First-principles data

When NaCd2ScF8 (space group Cmmm) is calculated with r²SCAN, the formation enthalpy is -3.14 eV atom⁻¹. We ran r²SCAN+rVV10 on K3Tb2ScS6 (space group C2/m) and found that its formation enthalpy is -2.14 eV atom⁻¹. When Ni3(P2O7)2 (space group P2_1/c) is calculated with r²SCAN+U, the formation enthalpy is -1.96 eV atom⁻¹. When Na3Sr3Bi2Sb (space group P-62m) is calculated with r²SCAN+rVV10, the formation enthalpy is -0.95 eV atom⁻¹. When Sc2BiP (space group P63/mmc) is calculated with r²SCAN, the formation enthalpy is -1.24 eV atom⁻¹. We ran r²SCAN+rVV10 on Rb2PuCl6 (space group P6_3mc) and found that its formation enthalpy is -2.29 eV atom⁻¹. When HgPdIr2O6 (space group Cmmm) is calculated with r²SCAN, the formation enthalpy is -0.74 eV atom⁻¹. We ran r²SCAN+U on dioptase (CuSiO3·H2O) and found that its formation enthalpy is -1.78 eV atom⁻¹. Experimentally, it has a formation enthalpy of -1.761 eV/atom (dioptase). When Ta6VFe5 (space group Cmmm) is calculated with r²SCAN, the formation enthalpy is -0.03 eV atom⁻¹. We ran r²SCAN on CrFeB (space group Pnma) and found that its formation enthalpy is -0.16 eV atom⁻¹. We ran r²SCAN+rVV10 on KIn2AcBr6 (space group R3) and found that its formation enthalpy is -1.56 eV atom⁻¹. We ran r²SCAN+rVV10 on C7H8BrNO (space group P-1) and found that its formation enthalpy is -0.17 eV atom⁻¹.